First-principles data

| compound | space group | case | functional | remark | result |
|---|---|---|---|---|---|
| InAl4As3Sb2 | Cm | - | HSE06 | - | formation energy -0.43 eV per atom |
| MgGe2O3 | C2/m, No. 12 | - | HSE06 | - | median energy of the optical transitions 6.881 eV |
| Y2Pd2In | P4/mbm | (100) surface, 15.3 Å film | r²SCAN+SOC | - | work function 3.23 eV |
| Ba3SbO6 | R-3, No. 148 | neutral missing O atom (v(O)), 30-atom cell, from the pure elements | MACE-MPA-0 (machine-learned potential) | - | formation energy -0.42 eV |
| (100) TiPt5 surface | Cmmm, No. 65 | 7.7 Å film | AM05 | doubtful: it includes the strain energy of another functional's geometry | surface energy 2.59 J/m² |
| Zn2SnSiP4 | I-4 | Pb substituting for Si, 1 in 5 | PBEsol | - | substitution energy 1.49 eV |
| Sn5Te6 | C2/m, No. 12 | substitutional In on the Sn site (In(Sn)) (site 1 of 3), 1 in 15 | optB88-vdW | - | density of states within about 0.4 eV of the Fermi level 0.500 states/eV per atom |
| Cu3Nb2O8 | P-1, No. 2 | substitutional Cl on the O site (Cl(O)) (site 3 of 4), 12.5% Cl | AM05+U | not the ground state | net spin moment of the cell 2 μB; largest spin moment on one atom 0.724 μB |
| (110) HfFeIrGa surface | F-43m, No. 216 | 8.7 Å film | MS0 | - | density of states within about 0.2 eV of the Fermi level 0.589 states/eV per atom; spin polarisation near the Fermi level -6.43 %; largest spin moment on one atom 2.452 μB |
| (100) In2AlN2As surface | Imm2, No. 44 | 9.2 Å film | SevenNet-0 (machine-learned potential) | - | surface energy 0.56 J/m² |
| BaAuZn2Ge | I4mm, No. 107 | substitutional In on the Au site (In(Au)), 1 in 5 | PBEsol+D3(BJ) | doubtful: it includes the strain energy of another functional's geometry | substitution energy 0.48 eV |
| Au7CuAl2 | I4/mmm | - | PBEsol | - | lowest optical phonon at the zone centre (negative if imaginary) 47.65 cm⁻¹ |
| BaMgCu2 | R-3m, No. 166 | - | HSE12s | - | density of states within about 0.2 eV of the Fermi level 0.523 states/eV per atom; mean Fermi velocity 5.879 10⁵ m/s |
| TaW2Mo2 | R-3m, No. 166 | substitutional Hf on the W site (Hf(W)), 1 in 14 | N12 | - | density of states within about 0.4 eV of the Fermi level 0.471 states/eV per atom |
| (11-20) CaCuSb surface | P63/mmc, No. 194 | 4.4 Å film | GAM | - | surface energy 0.59 J/m² |
| Ca2AgCu2 | C2/c, No. 15 | - | PBEsol | - | lowest optical phonon at the zone centre (negative if imaginary) 78.44 cm⁻¹ |